| compound | symmetry | system | theory | remark | surface energy σ [J/m2] | measured |
|---|---|---|---|---|---|---|
| GdCuGe (11-20) surface | P6_3/mmc | 6.3 Å thick film | DFT-PBEsol | - | 1.66 | - |
| baddeleyite titanium(IV) oxide (010) surface | - | 4.9 Å thick film | DFT (LDA) | doubtful: it includes the strain energy of another functional's geometry | 2.11 | TiO2 (rutile, P42/mnm): mean surface energy 2.2 J/m² (anhydrous surface) |
| LaZnAl (110) surface | C2/m | 15.8 Å thick film | DFT-HSE06 | doubtful: it includes the strain energy of another functional's geometry | 1.39 | - |
| Sr2Ni3 (100) surface | Immm | 8.4 Å thick film | DFT (LDA) | doubtful: it includes the strain energy of another functional's geometry | 1.13 | - |